ordered BaGa₀.₅Al₀.₅ (R3m, rhombohedral), ε_biax = +4.5% in the (0001) plane; r2SCAN; volume: 44.0 Å³ per atom
Cd₃Pd (I4/mmm, tetragonal); r2SCAN; density: 9.935 g/cm³; mean distance to the nearest neighbour: 2.923 Å; lattice constant a: 4.134 Å; lattice constant c: 8.678 Å; mean distance from the Cd site to its 12 nearest neighbours: 2.972 Å
NaLiSe2 (P-6m2); BEEF-vdW (remark: without LO-TO splitting); highest zone-center phonon: 290 cm⁻¹
Ti₃Ir₂PtAl₃ (P6̄2m, hexagonal); PBEsol; elastic constant C33: 231.5 GPa; elastic constant C44: 96.26 GPa; Poisson's ratio (Hill average): 0.304; longitudinal speed of sound in a polycrystal: 5.513 km/s; transverse speed of sound in a polycrystal: 2.928 km/s; elastic Debye temperature: 393.9 K
Na2CdPbO4 (I-42m); HSE06; calculated band gap: 2.29 eV
Nb₂CrMn (Fm3̄m, cubic); HSE06; formation energy: 0.54 eV per atom
ZrPb₂CGe₂ (I4̄m2, tetragonal); PBEsol; lowest optical phonon at the zone centre (negative if imaginary): -58.60 cm⁻¹
MnFe₂Pt₃ (P2/m, monoclinic), keeping the MnFe₂Ni₃ lattice; PBEsol+DMFT; largest lasting moment of a d shell in the paramagnet: 1.105 μB; largest instantaneous moment of a d shell: 2.284 μB; mass enhancement of the quasiparticles: 1.987